With HSE06 on r²SCAN+rVV10 geometries, we obtain for polar orthorhombic (Pca21) Hf₀.₅Zr₀.₅O₂ with Al on 6.25% of the cation sites and compensating vacancies on 1.56% of the O sites ((111) film at -1% biaxial strain, one quasi-random Hf15Zr15Al2O63 cell, uniform polarization reversal through the tetragonal structure) (remark: the tetragonal structure is distorted) a theoretical Eg (at the transition state) of 5.1 eV.

With RPBE//rev-vdW-DF2, we obtain for the reaction HCOOH* → HCO* + OH* on Ru(0001) precovered with 1.9 (EtCp) per nm² (1.59 nm² cell) (remark: any barrier to entering the layer is left out) a saddle-point energy with respect to the gaseous reactant of 0.65 eV.

With PBEsol, we obtain for monolayer WSe₂ with an adsorbed Mg_6 cluster (lowest form found, unreacted with the surface) (remark: the same calculation in r2SCAN+rVV10 missed its lab check; rests on an intact structure that is metastable against reacting with the surface) a cluster binding energy per atom vs. separated adatoms on the surface (positive = bound) of 0.49 eV, an energy cost of splitting off one atom as an isolated adatom of 0.67 eV, an energy per atom above the bulk-metal reference of 0.93 eV, an average energy per atom needed to remove all atoms of the cluster from the surface to vacuum as free atoms of 0.79 eV, an E_4 + E_2 − EN (adsorbed clusters, N the total number of atoms) of 1.04 eV and an E_3 + E_3 − EN (adsorbed clusters, N the total number of atoms) of 0.79 eV.

Calculations on the gas-phase dissociation SnOI2 → SnOI + I with B2GP-PLYP-D3(BJ)//ωB97X-D3(BJ) (remark: not checked against measurements) yield a BDE at 0 K of 2.01 eV.

Calculations on the gas-phase reaction As(NMe2)3 → As(NMe2)2 + NMe2 with PBE0-D3(BJ) yield an As-N bond length to the leaving ligand in the reactant of 1.865 angstrom, a total WMBO to the leaving ligand of 0.84, a relaxed force constant of the breaking bond of 282 N/m, a Bader fragment charge of the leaving ligand before dissociation of -0.48 e and a bond snapping energy (electronic, unrelaxed fragments) of 271 kJ/mol.

Calculations on one Cr atom on free-standing pristine monolayer h-BN, at 6% biaxial tension (where it lands, in a periodic sheet of 72 atoms) with r²SCAN+rVV10 yield an ε_HOMO relative to E_vac on the atom's side of -3.72 eV and a LUMO energy referenced to vacuum at the atom-bearing face of -1.83 eV.

Calculations on the reaction Si3H8 → SiH2(SiH3)* + SiH3* (opening one of the surface's Si-O bonds) on dehydrated surface of amorphous SiO₂ bearing strained, exposed Si centers and 1.4 free OH groups per square nanometer (1.45 nm² cell) with r²SCAN+rVV10 (remark: one patch of a glass that a learned potential made; the slab has a lower form) yield a Si–O separation at the saddle point for the bond that forms of 2.20 angstrom, a Si-Si separation at the saddle point (bond formed in the reaction) of 2.61 angstrom, a Si-Si distance at the transition state, for a bond that the reaction breaks of 2.56 angstrom, an O–Si separation at the saddle point for the bond that breaks of 1.78 angstrom and a lower bound on the imaginary frequency of the transition state of 202 cm-1.

With r²SCAN+rVV10, we obtain for one N2 molecule in amorphous phase of Al₂SiO₅ (at one cell's lowest site, centred 2.48 Å from the nearest atom of the undisturbed glass, closest contact N to O 2.48 Å, at rest) (remark: a learned potential made the glass) a sum of the net Bader charges of the molecule's atoms of -0.09 e, a molecular bond length of 1.114 angstrom, a largest shift in position of a host atom of 0.33 angstrom and a strain energy of the glass network of 0.23 eV.

With LDA, we obtain for t-ZrO₂:Y (P42/nmc) with 12.5% Y on the cation sublattice and 3.12% charge-compensating V_O on the O sublattice (clamped to the polar phase's (111) plane at 0% biaxial strain, in its own lowest orientation, one quasi-random Zr28Y4O62 cell) (remark: not checked against measurements) a shortest edge length of the pseudo-cubic unit cell of 5.087 angstrom, a middle pseudocubic lattice parameter of 5.092 angstrom and a maximum pseudocubic lattice parameter of 5.101 angstrom.

Calculations on dissociative electron attachment to gas-phase CHF₂Br yielding F⁻ and CHFBr with PBE0-D3(BJ)//ωB97X-D3(BJ) (remark: not checked against measurements) yield a thermochemical onset at 0 K of 1.68 eV.

Calculations on CH₃NCNCH₃_ads → CH₃NCNCH₂_ads + H_ads on silicon-terminated CoSi₂(111) with RPBE//rev-vdW-DF2 (remark: not checked against measurements) yield a surface reaction energy ΔE, each adsorbate in its own cell of 0.90 eV.

With PBEsol, we obtain for zinc blende AlN with Li on 4.17% of the cation sites and Ti on 8.33% of the cation sites (stress-free, one quasi-random Al42Ti4Li2N48 cell) (remark: not checked against measurements) a unit-cell edge length a of 4.401 angstrom.